PBEsol + Landauer transport gives the Σ7 (321) symmetric tilt boundary about [$\bar{1}$11] in CsCl-type RuAl with silicon in place of aluminum (boundary loaded with 3.0 solute atoms per nm²) (remark: the same calculation in r2SCAN missed its lab check on pure metals' clean boundaries; may not be converged) a specific resistance added to the clean boundary's of -0.060 fΩ m², a specific resistance of 1.01 fΩ m², a mean electron reflection probability of 58.0 % and a Landauer conductance per area of 0.5751 ×10¹⁵ S/m².
PBEsol + Landauer transport gives S substituting for Si at the Σ11 (113)[1-10] symmetric tilt grain boundary in fluorite CoSi2 (1.07 solute atoms per nm²) (remark: the same calculation in r2SCAN missed its lab check on pure metals' clean boundaries; may not be converged) a specific resistance added to the clean boundary's of 0.32 fΩ m², a specific resistance of 2.19 fΩ m², a mean electron reflection probability of 63.9 % and a Landauer conductance per area of 0.2923 ×10¹⁵ S/m².
LAK + Landauer transport gives Ni at the Σ3 (111)[1$\bar{1}$0] STGB in bcc Mo (on Mo sites, solute coverage 5.82 atoms/nm²) (remark: the same calculation in r2SCAN missed its lab check on pure metals' clean boundaries) a specific resistance added to the clean boundary's of -0.139 fΩ m², a specific resistance of 0.665 fΩ m², a mean electron reflection probability of 43.6 % and a Landauer conductance per area of 0.6560 ×10¹⁵ S/m².
LAK + Landauer transport predicts that H at the Σ5 (210)[001] symmetric tilt grain boundary in fcc Cu (interstitial occupancy, solute areal density of 3.5×10¹⁴ cm⁻²) (remark: the same calculation in r2SCAN missed its lab check on pure metals' clean boundaries) has a specific resistance added to the clean boundary's of 0.090 fΩ m², a specific resistance of 0.236 fΩ m², a mean electron reflection probability of 21.4 % and a Landauer conductance per area of 0.9070 ×10¹⁵ S/m².